Computed values

Calculations on amorphous HfO2 with a BeHf overlayer with r2SCAN with HSE06 band edges (remark: a learned potential made the glass; doubtful) yield a ΦBp of 4.357 eV.

Calculations on amorphous Sc0.8Hf0.2O1.37N0.15 in contact with GaN with dielectric-dependent PBE0 (remark: a learned potential made the glass) yield a calculated band gap of the dielectric of 5.037 eV.

Calculations on a cubic BeTe (110)/cubic AlAs (110) heterostructure with hybrid DFT (HSE06) yield a barrier height for holes going from BeTe to AlAs of 0.29 eV.

With DFT (r2SCAN), we obtain for a NbB2/AlAs (001) stack an interface energy E_int of 1.48 J/m².

With r2SCAN+rVV10, we obtain for a tetragonal HfO2 (001)/rhombohedral RbLaSe2 (11-20) stack an interfacial work of separation of 0.94 J/m², a closest atomic contact across the interface of 2.34 Å and an interfacial dipole of 0.56 eV.

With r2SCAN+rVV10 with HSE06 band edges, we obtain for a tetragonal PbTiO3 (210)/cubic GeTe (100) heterostructure a barrier height for holes going from PbTiO3 to GeTe of -2.51 eV and a barrier height for electrons going from GeTe to PbTiO3 of 0.06 eV.

Calculations on WIr3 on InAlP2(001) with DFT (r2SCAN) yield an interface energy E_int of 1.08 J/m².

With r2SCAN+rVV10, we obtain for a trigonal PtTe2 (0001)/orthorhombic PtSi (101) stack an interfacial work of separation of 1.22 J/m², a closest atomic contact across the interface of 2.66 Å and a contact potential difference of -0.61 eV.